Simulation summary

With r2SCAN with half a core hole, we obtain for an O atom (neighbours Zn at 1.91 Å (which has 4 O), Zn at 1.97 Å (4 O), In at 2.08 Å (5 O), In at 2.56 Å (6 O)) in amorphous InGaZnO4 (cooled at 3 K/ps) (defect-free, quenched sample 2, 1 eV broadening, energy scale calibrated to ZnO's measured peak) (remark: not checked against measurements; a learned potential made the glass) an O K-edge absorption cross section at the 1st of 3 peaks of 0.95 Mb, a cross section at the 2nd of 3 maxima in the O K-edge NEXAFS of 0.77 Mb and an O K-edge XANES peak cross-section (peak 3 of 3) of 0.81 Mb.

Calculations on dichlorobis(cyclopentadienyl)hafnium adsorbed on a full inhibitor layer of acetic acid (bound by AcOH + OH* → C2H3O2* + H2O; 3.4 per nm²), less one molecule per cell, on amorphous SiO2 with 4.1 OH per nm² (1.45 nm² cell) with transition-state theory on HSE06-D3(BJ)//r2SCAN+rVV10 (remark: not checked against measurements; one patch of a glass that a learned potential made; the slab has a lower form; with estimated vibrations) yield an Arrhenius activation energy for molecular desorption (250 °C) of 0.97 eV, a log10 k_des (k_des in s⁻¹) for desorption of the intact molecule at 150 °C of 6.0, a log10 k_des (k_des in s⁻¹) for desorption of the intact molecule at 250 °C of 8.3 and a log10 k_des (k_des in s⁻¹) for desorption of the intact molecule at 350 °C of 9.8.

Calculations on randomly placed interstitial C atoms in Al3Sc [Pm-3m] (5.8 per 100 lattice sites) with PBEsol yield a d_min(C–C) of 2.96 Å, a minimum C–Sc nearest-neighbor distance of 2.15 Å, a minimum C–Al nearest-neighbor distance of 2.00 Å, a d_min(Sc–Sc) of 3.80 Å, a minimum Sc–Al nearest-neighbor distance of 2.79 Å and a d_min(Al–Al) of 2.80 Å.

Calculations on a shorted KNbO3-based FeCAP (P4mm phase, (001) orientation) with Pd(001) electrodes (17 cation planes thick, ending in NbO2, fcc Pd strained to fit the film, abrupt single-domain model) with r2SCAN+rVV10 (remark: not checked against measurements; sensitive to the k-mesh; carriers spilled into the film in r2SCAN+rVV10, so barriers and fields reflect a pinned band edge, not the interface) yield an E_z in the film (+z along the out-of-plane polarization) of -1.2 MV/cm.

Calculations on the initial uptake of tricarbonyl(trimethylenemethane)ruthenium after the inhibitor pentanenitrile (100 Pa; a layer with a one-molecule gap in each cell wherever it stays) on bare Ru(0001) versus methylated amorphous SiO2 (a model of SiOCH), with 2.8 Si-CH3 and 1.4 OH per nm² (precursor at 10 Pa) with transition-state theory on r2SCAN+rVV10 (no better than guessing on published processes) (remark: this method missed its lab check on sticking probabilities; first steps on ideal surfaces, not a film's selectivity; one patch of a glass that a learned potential made; the slab may have a lower form; this approach missed its lab check on selectivity; uptake on Ru(0001) may be too high; uptake on SiOCH may be too low) yield a log10 of the ratio of the uptake rate on Ru(0001) to that on SiOCH at 150 °C of 11.0.

Calculations on a single gas-phase pair of neutral C and V atoms (lowest electronic state found, relative to the separate atoms) with scalar-relativistic LDA (remark: not checked against measurements) yield a pair interaction energy at an interatomic distance of 0.8 Å of 52.84 eV, a pair interaction energy at an interatomic distance of 0.9 Å of 27.41 eV, a pair interaction energy at an interatomic distance of 1 Å of 12.59 eV, a pair interaction energy at an interatomic distance of 1.1 Å of 4.191 eV, a pair interaction energy at an interatomic distance of 1.2 Å of -0.675 eV and a pair interaction energy at an interatomic distance of 1.3 Å of -3.567 eV.

With LAK + Landauer transport, we obtain for Mo solute at the (11-24)[1-100] STGB in hcp Ru (substituting for Ru, 3.1 solute atoms per nm²) (remark: the same calculation in r2SCAN missed its lab check on pure metals' clean boundaries; may not be converged) a solute contribution to the specific grain boundary resistance of 0.010 fΩ m², an ASR (area-specific resistance) of 0.759 fΩ m², a 1 − T̄ (T̄ = mean electron transmission probability) of 57.3 % and a Landauer conductance per unit area of 0.7550 ×10¹⁵ S/m².

Calculations on EtOH adsorbed on bare RuO2(110) (coverage 0.85 per nm², intact) with r2SCAN+rVV10 in VASP (remark: this method missed its lab check; may be in another magnetic state; the slab's magnetism is unchecked; the slab's magnetism is probably much exaggerated) yield an energy of adsorption, negative when adsorption is favorable of -0.81 eV.

Calculations on the (31-42) twin grain boundary in hcp hafnium with r2SCAN (remark: may depend on the cell's size) yield a min. Hf-Hf interatomic distance, d_min of 2.77 Å.

Calculations on interstitial O in bixbyite In2O3 [Ia-3] (net spin 1 μB at charge +1 and 0 μB at charge 0) with HSE06 yield an E(+/0) - E_VBM of 1.03 eV and an E_CBM - E(+/0) of 1.57 eV.

Calculations on the Ti-N bond-breaking reaction in wet etching of an oxidized titanium nitride surface (modeled as the cluster Ti(OH)3-NHTi(OH)3) by aqueous H2SO4 (3 further explicit waters, etchant at 1 mol/L, its parts already together, a path on which the metal first binds the new group) with PBE0-D3(BJ)/SMD//B3LYP-D4 (remark: this method missed its lab check; includes the metal's uptake of water; the metal may hold too few waters; forms with a further bridge, which can be much lower, were left out) yield a ΔG(separated reactants → reactant complex) at 25 °C of -50.0 kJ mol⁻¹, a Gibbs free energy change at 25 °C from the separated reactants to transition state 1 (Ti-O bond-forming step) of -38.1 kJ mol⁻¹, a ΔG(INT1) at 25 °C relative to separated reactants (scissile bond intact, incoming non-water ligand coordinated to the metal) of -85.6 kJ mol⁻¹, a ΔG‡(TS2) with respect to the separated reactants for Ti–O bond formation at 25 °C of -57.5 kJ mol⁻¹, a relative Gibbs energy ΔG of INT2 (bond uncleaved, incoming non-water group bound to the metal, 25 °C, separated reactants as zero) of -82.9 kJ mol⁻¹ and a free energy of the product complex with respect to the isolated reactants at 25 °C of -127.2 kJ mol⁻¹.

Calculations on the H–C complex (H_i–C_O) in monoclinic gallium oxide (charge 0, spin 1/2, on the O site with 3 Ga at a mean 1.91 Å, about Cs symmetry, nucleus: O with 3 Ga at 1.84 to 1.94 Å, 3.0 Å from the atom with the most spin, mean of 2 alike) with r2SCAN on HSE06 geometries (remark: this charge is never the stable one) yield an eQV_zz/h at the ¹⁷O nucleus of 6.57 MHz and a net spin within the atom's Voronoi cell of 0.015 electrons.